SevenNet-l3i5+D3(BJ) (machine-learned potential) run on Rb2TeSOF4 (space group Cm) finished: atomic volume = 20 Å³/atom
PBEsol run on NaBaYWO6 (space group F-43m) (remark: without LO-TO splitting) finished: highest optical phonon frequency at Γ = 876 cm-1
PBEsol run on Li2CdSnTe2Se2 (space group Fmm2) (remark: doubtful) finished: electron effective mass = 0.23 m_0
PBEsol run on orthorhombic barium bismuth sulfide BaBiS3 (space group No. 74) finished: near-Fermi-level density of states (DOS, window half-width ≈ 0.2 eV) = 0.580 states/eV per atom
optPBE-vdW run on hexagonal Be-Ru compound Be2Ru (space group No. 194) finished: near-Fermi-level density of states (DOS, window half-width ≈ 0.4 eV) = 0.650 states/eV per atom
r²SCAN run on trigonal caesium zirconium chloride (Cs2ZrCl6) (space group No. 164), +1.5% uniaxial strain parallel to [1-100] (remark: without LO-TO splitting) finished: highest optical phonon frequency at Γ = 319 cm-1
HSE06 run on orthorhombic magnesium germanium diarsenide (MgGeAs2) (space group No. 33) finished: atomic volume = 25 Å³/atom
MACE-MPA-0 (machine-learned potential) run on CaAuGa6 (space group P4/mmm) finished: min. optical phonon freq. at Γ (imag. as negative) = 36.50 cm-1